DFT results

1. (110)-oriented Mo with a (2×1) superstructure of O in threefold hollows (one O per two surface Mo atoms), reaction HfCl4 → HfCl3* + Cl* at a full inhibitor layer of (dimethylamino)trimethylsilane (bound by SiMe3(NMe2) → SiC3H9* + C2H6N*; 1.1 per nm²), surface cell area 1.82 nm², p = 10 Pa: transition-state theory on r²SCAN+rVV10 (remark: not checked against measurements; the product can fall back, so it assumes a further step that takes 1 s; with estimated vibrations) common logarithm of the net per-site reaction rate in s⁻¹ at 150 °C, competition from other reactions ignored 4.1, common logarithm of the net per-site reaction rate in s⁻¹ at 250 °C, competition from other reactions ignored 1.6, common logarithm of the net per-site reaction rate in s⁻¹ at 350 °C, competition from other reactions ignored -0.8
2. amorphous MoO$_{3}$ with 4.1 OH/nm² (model of the native oxide on Mo), reaction Hf(NMe2)4 → Hf(NMe2)3* + NMe2* (Hf(NMe2)4 = tetrakis(dimethylamido)hafnium) at a full inhibitor layer of pyridine (bound by pyridine → C5H4N* + H*; 2.0 per nm²), surface cell area 1.46 nm², p = 10 Pa: transition-state theory on rev-vdW-DF2//r²SCAN+rVV10 (remark: not checked against measurements; a structure isn't fully relaxed; a surface atom is drawn up, over an unknown barrier; from a constrained structure, not a true saddle; its electronic state is in doubt; one patch of a glass that a learned potential made; the product can fall back, so it assumes a further step that takes 1 s; with estimated vibrations) common logarithm of the net per-site reaction rate in s⁻¹ at 150 °C, competition from other reactions ignored 0.9, common logarithm of the net per-site reaction rate in s⁻¹ at 250 °C, competition from other reactions ignored -2.4, common logarithm of the net per-site reaction rate in s⁻¹ at 350 °C, competition from other reactions ignored -4.5
3. bare (0001) face of ruthenium, reaction Co(iPr-amd)2 → Co(iPr-amd)* + iPr-amd* (Co(iPr-amd)2 = bis(N,N'-diisopropylacetamidinato)cobalt), surface cell area 1.57 nm², p = 10 Pa: transition-state theory on optB88-vdW//r²SCAN+rVV10 (remark: r2SCAN+rVV10 missed its lab check on sticking probabilities; a higher saddle may lie on the way; crowded by its periodic images; the adsorbed molecule has a nearly broken bond; the product can fall back, so it assumes a further step that takes 1 s; with estimated vibrations) common logarithm of the net per-site reaction rate in s⁻¹ at 150 °C, competition from other reactions ignored 4.0, common logarithm of the net per-site reaction rate in s⁻¹ at 250 °C, competition from other reactions ignored 3.4, common logarithm of the net per-site reaction rate in s⁻¹ at 350 °C, competition from other reactions ignored 2.9, common logarithm of the net per-site reaction rate in s⁻¹ at 450 °C, competition from other reactions ignored 2.4
4. bare (110) face of tungsten, reaction [C6H5N]H* + SiH3(NSi2H6) → [C6H5N]SiH3* + disilazane at a full inhibitor layer of aniline (bound by aniline → C6H6N* + ½ H2; 2.7 per nm²), surface cell area 1.48 nm², p = 10 Pa: transition-state theory on r²SCAN+rVV10 (remark: not checked against measurements; from a constrained structure, not a true saddle; other bonds change too; with estimated vibrations) common logarithm of the net per-site reaction rate in s⁻¹ at 150 °C, competition from other reactions ignored -0.1, common logarithm of the net per-site reaction rate in s⁻¹ at 250 °C, competition from other reactions ignored -0.9, common logarithm of the net per-site reaction rate in s⁻¹ at 350 °C, competition from other reactions ignored -1.5
5. pristine Si–Co–Si trilayer-terminated CoSi$_{2}$(111), reaction MoO2Cl2 → MoO2Cl* + Cl* at a full inhibitor layer of aniline (bound by aniline → C6H6N* + H*; 3.6 per nm²), surface cell area 1.10 nm², p = 10 Pa: transition-state theory on r²SCAN+rVV10 (remark: not checked against measurements; from a constrained structure, not a true saddle; the inhibitors move aside, over an unknown barrier; the top may be a constrained point on the way into the layer; with estimated vibrations) common logarithm of the net per-site reaction rate in s⁻¹ at 250 °C, competition from other reactions ignored -4.2, common logarithm of the net per-site reaction rate in s⁻¹ at 400 °C, competition from other reactions ignored -3.3, common logarithm of the net per-site reaction rate in s⁻¹ at 550 °C, competition from other reactions ignored -2.9
6. Cu(100) surface with a c(2×2) half layer of Cl in fourfold hollows, reaction RuO4 → RuO3* + O*, surface cell area 1.01 nm², p = 10 Pa: transition-state theory on r²SCAN+rVV10 (remark: this method missed its lab check on sticking probabilities; a higher saddle may lie on the way; other bonds change too; the product can fall back, so it assumes a further step that takes 1 s; the saddle may be that of another motion; with estimated vibrations) common logarithm of the net per-site reaction rate in s⁻¹ at 150 °C, competition from other reactions ignored -6.4, common logarithm of the net per-site reaction rate in s⁻¹ at 250 °C, competition from other reactions ignored -7.6, common logarithm of the net per-site reaction rate in s⁻¹ at 350 °C, competition from other reactions ignored -8.3, common logarithm of the net per-site reaction rate in s⁻¹ at 450 °C, competition from other reactions ignored -8.9
7. (2×1)-reconstructed Si(100) with each dimer capped by one OH and one H (OH groups all on the same side of the row), reaction Ru(dmbd)(CO)3 → Ru(dmbd)(CO)2* + CO (Ru(dmbd)(CO)3 = tricarbonyl(2,3-dimethylbutadiene)ruthenium), surface cell area 1.18 nm², p = 10 Pa: transition-state theory on r²SCAN+rVV10 (remark: this method missed its lab check on sticking probabilities; with estimated vibrations) common logarithm of the net per-site reaction rate in s⁻¹ at 150 °C, competition from other reactions ignored -13.8, common logarithm of the net per-site reaction rate in s⁻¹ at 250 °C, competition from other reactions ignored -11.4, common logarithm of the net per-site reaction rate in s⁻¹ at 350 °C, competition from other reactions ignored -9.7, common logarithm of the net per-site reaction rate in s⁻¹ at 450 °C, competition from other reactions ignored -8.5
8. dried amorphous SiO2, with strained, exposed Si and 1.4 free OH per nm², reaction RuCp2 → Ru(C5H5)* + C5H5* (opening one of the surface's Si-O bonds; RuCp2 = bis(cyclopentadienyl)ruthenium), 1.45 nm² cell, gas at 10 Pa: transition-state theory on rev-vdW-DF2//r²SCAN+rVV10 (remark: this method missed its lab check on sticking probabilities; an unconfirmed saddle; one patch of a glass that a learned potential made; the product can fall back, so it assumes a further step that takes 1 s; the slab has a lower form; with estimated vibrations) common logarithm of the net per-site reaction rate in s⁻¹ at 150 °C, competition from other reactions ignored -15.3, common logarithm of the net per-site reaction rate in s⁻¹ at 250 °C, competition from other reactions ignored -14.6, common logarithm of the net per-site reaction rate in s⁻¹ at 350 °C, competition from other reactions ignored -14.2, common logarithm of the net per-site reaction rate in s⁻¹ at 450 °C, competition from other reactions ignored -13.8